compound & theory & remark & density [g/cm³] & mean coordination & mean bond length [Å] & formation energy [eV/atom] \\
\hline
tungsten-cobalt-aluminum-silicon glass (60 at.% W, 14 at.% Co, 8 at.% Al and 18 at.% Si) & r²SCAN & a learned potential made the glass & 14.319 & 12.483 & 2.757 & 0.126 \\